Calculated properties

r2SCAN+rVV10 run on wurtz-kesterite Li2ZnSnS4(011) slab finished: surface energy σ = 0.48 J/m2
r²SCAN run on Ti3SnN (Cmcm) finished: V/N = 14.9 Å³ per atom
r²SCAN run on Pt13B2 (P-1) finished: V/N = 15.2 Å³ per atom
r²SCAN run on Tb2PbTe (R-3m) finished: compression modulus = 56 GPa
r²SCAN run on Bi2Ge3O9 (P63/m) finished: hydrogenic donor ionization energy ED = 160.6 meV, effective donor Bohr radius aD = 4.4 angstrom, total (electronic + ionic) dielectric constant ε0 for screening of a point charge = 10.7
r2SCAN+rVV10 run on SrYF5 (C2/c) finished: theoretical band-gap energy = 8.00 eV
r²SCAN run on V6Fe7(11-20) slab (R-3m) finished: surface energy σ = 2.53 J/m2
the study of doping limits (r2SCAN, against HSE06's band edges) run on MgZrO3 (R3c) finished: n-type Fermi-level limit below EC = 0.986 eV, p-type dopability limit above the valence band edge = 2.22 eV